[GGA-PBEsol] B substitution for Si at the Si-terminated NiSi₂(111) ∥ O-terminated α-quartz SiO₂(0001) CSL interface, Γ = 1/0.88 atoms/nm², 7:4 interface supercell, twisted by 19.1°, SiO₂ lattice strained 2.4% and 2.4% (remark: not checked against measurements; an idealized interface, with no sites tried inside the SiO2; the partner has distorted): ΔE_seg for the lowest-energy segregation site, bulk NiSi₂ substitutional reference (negative = attractive) = -1.14 eV
[RPBE//rev-vdW-DF2] SiH3I adsorbed on Co/Si-terminated CoSi2(110) (remark: the same calculation in rev-vdW-DF2 missed its lab check on binding energies): harmonic-oscillator adsorption free energy at 10 Pa, 200 °C = 0.69 eV, harmonic-oscillator adsorption free energy at 10 Pa, 300 °C = 0.95 eV, harmonic-oscillator adsorption free energy at 10 Pa, 400 °C = 1.20 eV
[PBEsol on r2SCAN geometries] cubic ScAl in Pm3̄m, Li_Sc, chemical potentials bounded by the elemental phases or spontaneous vacancy formation, competing compounds not considered (remark: not checked against measurements): dissolution energy of Li from bulk Li (Sc-rich) = 0.53 eV, dissolution energy of Li from bulk Li (Al-rich) = -0.40 eV
[r2SCAN-D4//ωB97X-D3(BJ)] intermediate of the gas-phase ligand exchange Pt(CH2CHCH2)2 + SiH3N(CH3)2 → Pt(CH2CHCH2)(N(CH3)2) + SiH3CH2CHCH2, spin multiplicity 1, containing both the breaking and the forming bonds (remark: not checked against measurements): enthalpy at 298 K with respect to the infinitely separated reactants = 40.9 kJ/mol